Simulation summary

Within r2SCAN meta-GGA, cubic scandium nitride in No. 225 (under (111)[112̄] shear, all other stress components relaxed) (remark: past the first instability in r2SCAN) is found to have a strain normal to the shear plane at 10.5% shear strain of 0.9 %, a strain normal to the shear plane at 14% shear strain of 1.7 %, a strain normal to the shear plane at 17.5% shear strain of 2.5 %, a strain normal to the shear plane at 21% shear strain of 3.5 %, a strain normal to the shear plane at 24.5% shear strain of 4.6 % and a strain normal to the shear plane at 28% shear strain of 5.8 %. TaSi2 in P6222 (C40 structure, in shear on (11-20) along [0001], other stresses relaxed) was studied in r2SCAN meta-GGA, where its strain normal to the shear plane at 19.2% shear strain equals 1.4 %, its strain normal to the shear plane at 20.2% shear strain equals 1.4 %, its strain normal to the shear plane at 20.6% shear strain equals 1.5 %, its strain normal to the shear plane at 21% shear strain equals 1.5 %, its strain normal to the shear plane at 21.4% shear strain equals 1.5 % and its strain normal to the shear plane at 21.9% shear strain equals 1.4 %. Within r2SCAN meta-GGA, hexagonal Ti₂AlN in No. 194 (MAX phase, shear on the (101̄0) plane in the [1̄21̄0] direction, all other stress components relaxed) is found to have a strain normal to the shear plane at 1.4% shear strain of 0.0 %, a strain normal to the shear plane at 3.5% shear strain of 0.1 %, a strain normal to the shear plane at 7% shear strain of 0.4 %, a strain normal to the shear plane at 10.5% shear strain of 0.9 %, a strain normal to the shear plane at 14% shear strain of 1.6 % and a strain normal to the shear plane at 17.5% shear strain of 2.3 %. Within r2SCAN meta-GGA, cubic tungsten in No. 223 (A15 crystal, shear plane (001), shear direction [010], cell otherwise free to relax) is found to have a strain normal to the shear plane at 1.4% shear strain of 0.0 %, a strain normal to the shear plane at 3.5% shear strain of 0.0 %, a strain normal to the shear plane at 7% shear strain of 0.1 %, a strain normal to the shear plane at 10.5% shear strain of 0.2 %, a strain normal to the shear plane at 14% shear strain of 0.4 % and a strain normal to the shear plane at 17.5% shear strain of 0.6 %. Within r2SCAN meta-GGA, orthorhombic Cu₃Sn in No. 59 (D0a, axes ordered b < c < a, shear system (010)[100] with the remaining five stress components relaxed) is found to have a strain normal to the shear plane at 1.4% shear strain of 0.0 %, a strain normal to the shear plane at 3.5% shear strain of 0.2 %, a strain normal to the shear plane at 7% shear strain of 0.9 %, a strain normal to the shear plane at 10.5% shear strain of 1.7 %, a strain normal to the shear plane at 14% shear strain of 3.0 % and a strain normal to the shear plane at 17.5% shear strain of 4.3 %. Within r²SCAN+rVV10, trigonal hafnium disulfide in No. 164 (1T polytype, shear on the (0001) plane along [11̄00], all other stress components relaxed) (remark: the indices depend on the axes' setting, which may be turned 180° about c from the usual one) is found to have a strain normal to the shear plane at 1.4% shear strain of 0.0 %, a strain normal to the shear plane at 3.5% shear strain of 0.2 %, a strain normal to the shear plane at 5.2% shear strain of 0.5 %, a strain normal to the shear plane at 6.1% shear strain of 0.6 %, a strain normal to the shear plane at 7% shear strain of 0.8 % and a strain normal to the shear plane at 8.7% shear strain of 1.1 %. Within r2SCAN meta-GGA, GaN in F-43m (in shear on (111) along [11-2], other stresses relaxed) is found to have a strain normal to the shear plane at 42% shear strain of -2.4 %, a strain normal to the shear plane at 45.5% shear strain of -2.6 %, a strain normal to the shear plane at 49% shear strain of -2.8 % and a strain normal to the shear plane at 52.5% shear strain of -3.1 %. Within DFT (PBEsol), cubic iron in No. 229 (under (123)[111̄] shear, all other stress components relaxed) is found to have a strain normal to the shear plane at 1.4% shear strain of -0.1 %, a strain normal to the shear plane at 3.5% shear strain of -0.2 %, a strain normal to the shear plane at 7% shear strain of -0.2 %, a strain normal to the shear plane at 10.5% shear strain of 0.2 %, a strain normal to the shear plane at 14% shear strain of 1.0 % and a strain normal to the shear plane at 17.5% shear strain of 1.7 %. Within r2SCAN meta-GGA, cubic gallium phosphide in No. 216 (under (111)[1̄1̄2] shear, all other stress components relaxed) is found to have a strain normal to the shear plane at 35% shear strain of 4.1 %. hexagonal boron nitride in No. 186 (wurtzite phase, under pure shear stress on the (101̄0) plane in the [1̄21̄0] direction) was studied in r2SCAN meta-GGA, where its strain normal to the shear plane at 1.4% shear strain equals 0.0 %, its strain normal to the shear plane at 3.5% shear strain equals 0.1 %, its strain normal to the shear plane at 7% shear strain equals 0.4 %, its strain normal to the shear plane at 10.5% shear strain equals 0.9 %, its strain normal to the shear plane at 14% shear strain equals 1.5 % and its strain normal to the shear plane at 17.5% shear strain equals 2.3 %. cubic scandium trialuminide in No. 221 (L1₂, equal biaxial tensile strain within (111), zero stress normal to the plane) was studied in r2SCAN meta-GGA (remark: past the first instability in r2SCAN), where its perpendicular strain ε⊥ at an in-plane biaxial strain of 12% equals -4.8 %, its perpendicular strain ε⊥ at an in-plane biaxial strain of 14% equals -5.7 %, its perpendicular strain ε⊥ at an in-plane biaxial strain of 16% equals -6.6 %, its perpendicular strain ε⊥ at an in-plane biaxial strain of 18% equals -7.4 %, its perpendicular strain ε⊥ at an in-plane biaxial strain of 20% equals -8.1 % and its perpendicular strain ε⊥ at an in-plane biaxial strain of 22% equals -8.9 %. hexagonal ruthenium in No. 194 (under (112̄0)[0001] shear, all other stress components relaxed) was studied in r2SCAN meta-GGA, where its strain normal to the shear plane at 1.4% shear strain equals 0.0 %, its strain normal to the shear plane at 3.5% shear strain equals 0.0 %, its strain normal to the shear plane at 7% shear strain equals 0.1 % and its strain normal to the shear plane at 10.5% shear strain equals 0.2 %. Within r2SCAN meta-GGA, orthorhombic hafnium disilicide in No. 63 (C49 structure with c < a < b, shearing of (010) planes toward [100], other stresses fully relaxed) is found to have a strain normal to the shear plane at 21% shear strain of 6.9 % and a strain normal to the shear plane at 22.8% shear strain of 7.9 %.